| Compound | Space group | System | Functional | Remark | Result |
|---|---|---|---|---|---|
| AlMn$_{2}$Ge | No. 107 | -1% uniaxial strain along [110] | optPBE-vdW | - | avg. Fermi velocity v$_{F}$ 1.914 10⁵ m/s; strain energy 1.008 meV atom⁻¹; uniaxial normal stress (compression negative) -2.278 GPa |
| AgSb | I41/amd | - | PBEsol | doubtful | avg. Fermi velocity v$_{F}$ 8.313 10⁵ m/s |
| PdAg2 | P-3m1 | - | HSE06 | doubtful | avg. Fermi velocity v$_{F}$ 10.85 10⁵ m/s |
| SrScAg2 | P4/mmm | - | PBEsol+SOC | - | avg. Fermi velocity v$_{F}$ 3.899 10⁵ m/s |
| Bi$_{2}$PtSr | No. 65 | - | OFR2 | doubtful | avg. Fermi velocity v$_{F}$ 4.841 10⁵ m/s |
| Sc2TeS | R3m | +2% biaxial strain in the (11-20) plane | BEEF-vdW | - | avg. Fermi velocity v$_{F}$ 2.525 10⁵ m/s; strain energy 8.037 meV atom⁻¹; mean in-plane normal stress in the tension-positive convention 3.000 GPa |
| PdY | No. 63 | - | rev-vdW-DF2 | doubtful | avg. Fermi velocity v$_{F}$ 4.603 10⁵ m/s |
| MgLaAuGa | F-43m | - | LDA | - | avg. Fermi velocity v$_{F}$ 6.621 10⁵ m/s |
| AlAuNi$_{2}$ | No. 123 | - | LDA | - | avg. Fermi velocity v$_{F}$ 2.633 10⁵ m/s |
| ordered In$_{0.5}$Ga$_{0.5}$Te | No. 123 | at 6 GPa | LDA | doubtful | avg. Fermi velocity v$_{F}$ 8.246 10⁵ m/s |
| ordered Mg$_{0.25}$Cd$_{0.25}$Zn$_{0.5}$ | No. 65 | - | LDA | doubtful | avg. Fermi velocity v$_{F}$ 11.70 10⁵ m/s |
| CuIrBa$_{2}$ | No. 160 | - | r²SCAN+SOC | doubtful | avg. Fermi velocity v$_{F}$ 2.459 10⁵ m/s |
| Hf2TaN | Cmmm | on the lattice of Hf2ZrN | OFR2 | doubtful | avg. Fermi velocity v$_{F}$ 3.722 10⁵ m/s |
| Ag3In | Pmm2 | - | LDA | doubtful: the cells may differ in a second way, such as a distortion that only some of them made, so their differences needn't come from the stated change | avg. Fermi velocity v$_{F}$ 10.38 10⁵ m/s |
| AlPt$_{3}$ | No. 187 | - | HSE06 | doubtful | avg. Fermi velocity v$_{F}$ 8.915 10⁵ m/s |
| InZrSi$_{2}$ | No. 123 | - | r2SCAN | doubtful | avg. Fermi velocity v$_{F}$ 6.601 10⁵ m/s |
| MoSi$_{2}$ | No. 123 | on the lattice of MoAl2 | HISS | doubtful | avg. Fermi velocity v$_{F}$ 7.528 10⁵ m/s |
| LuSi | No. 63 | - | HSE06 | doubtful | avg. Fermi velocity v$_{F}$ 6.311 10⁵ m/s |
| MoGeO2 | R-3m | -2% uniaxial strain along [11-20] | WC | - | avg. Fermi velocity v$_{F}$ 6.128 10⁵ m/s |
| Hf2CuIr | Fm-3m | - | r²SCAN+rVV10 | doubtful | avg. Fermi velocity v$_{F}$ 4.124 10⁵ m/s |
| BiIn | No. 129 | +0.8% biaxial strain in the (001) plane | r²SCAN-L | - | avg. Fermi velocity v$_{F}$ 6.087 10⁵ m/s; strain energy 1.345 meV atom⁻¹; mean in-plane normal stress in the tension-positive convention 0.296 GPa |
| AgSb$_{2}$ | No. 164 | - | PBEsol+D3 | doubtful | avg. Fermi velocity v$_{F}$ 9.206 10⁵ m/s |
| CoW | Pm-3m | - | WC | not the ground state; doubtful | avg. Fermi velocity v$_{F}$ 2.820 10⁵ m/s |
| TiGe | No. 63 | - | LDA | doubtful | avg. Fermi velocity v$_{F}$ 2.588 10⁵ m/s |